At the r2SCAN+rVV10 level, near-interfacial V_O in an amorphous HfO₂/InGaZn₄O₇ bilayer, both layers amorphous (0.8 Å into the amorphous HfO2 from interface 2, total charge 0, reaction: the O vacancy + H2 → 2 H on its cations) (remark: one path at one site in one model; not checked against measurements) shows a reverse barrier of 0.87 eV.

According to RPBE//r2SCAN+rVV10, the etch step (*O)3SiF + CF3(g) → (*O)2SiF• + *OCF3 (CF3• breaking the Si-O back bond, from the O side) on α-cristobalite SiO₂(101) slab with a surface concentration of 4.9 F atoms per nm² (1.63 nm^2 surface supercell) (remark: r2SCAN+rVV10 missed its lab check on barriers; other bonds change too; semilocal DFT tends to lower or remove radicals' barriers) has a reverse barrier of 2.02 eV.

According to r2SCAN+rVV10, the etch step *Hf + *OH + HBr(g) → *Hf-Br + H2O(g) (HBr turning OH into H2O; once the site has reacted with 1 HBr) on clean m-HfO₂(001) (1.06 nm^2 surface supercell) (remark: not checked against measurements; a higher saddle may lie on the way; a lower path may exist; the reference surface relaxed to a lower form; the saddle covers only a later part of the step; the saddle covers only part of the step; the surface is metastable, as it has a lower form) has an ETS − E_products(ads) of 0.37 eV.

At the rev-vdW-DF2//r2SCAN+rVV10 level, the reaction CH3* + H* → CH2* + H2(g) (elimination from an adsorbed fragment; the group's H leaves with the other site's H) at two bonded surface atoms (Ga-CH3 and N-H) on otherwise clean GaN(101̄0) surface (periodic surface cell, 1.32 nm²) (remark: not checked against measurements; other bonds change too) shows a barrier for the back reaction of the adsorbed products of 1.90 eV.

According to r2SCAN, Si DB with Si_2O backbonding near the interface of HfO₂/SiO₂/Si(001) (0.6 Å into the Si from interface 1, the upper (001) face of Si against SiO2, total charge 0, reaction: Si-H → H in one of that atom's back bonds) (remark: one path at one site in one model; the end is hardly a minimum; the same calculation in HSE06 missed its lab check) has a reverse barrier of 0.00 eV and an energy of reaction (final minus initial state) of 2.12 eV.

According to HISS, Ge dangling bond with two Ge and one O back bonds near the Ge(001)/GeO₂ interface (0.9 Å into the Ge from interface 1, total charge +1, reaction: Ge-H + H on an anion → bare Ge + H2) (remark: one path at one site in one model; not checked against measurements) has a reverse barrier of 0.17 eV.

According to HSE06-D3(BJ)//r2SCAN+rVV10, the reaction Si3H8(g) → SiH(SiH3)2* + H* (dissociative adsorption) at two neighbouring rebonded atoms at a step's foot (bare Si and bare Si) on clean, stepped (001) surface of silicon (2×1, SB steps, rebonded edge) (periodic surface cell, 4.73 nm²) (remark: r2SCAN+rVV10 missed its lab check on barriers; a structure isn't fully relaxed; other bonds change too; the steps were kept buckled, though a level form with spins is lower in some methods) has a reverse barrier of 2.13 eV.

According to HSE06-D3(BJ)//r2SCAN+rVV10 with a CCSD(T) cluster correction, the reaction Ge2H6(g) → GeH3* + GeH3* (dissociative adsorption) at two bonded surface atoms (bare Ge and bare Ge) on Si(110) surface with its remaining dangling bonds terminated by H (periodic surface cell, 1.25 nm²) (remark: r2SCAN+rVV10 missed its lab check on barriers; other bonds change too; the product isn't quite the equation's) has a reverse barrier of 1.09 eV.